When Pb3SnSeS3 (Cm) is calculated with r2SCAN+rVV10, the energy of mixing from Pb3SnS4 and Pb3SnSe4 in the C2/m structure is 4.243 meV/atom.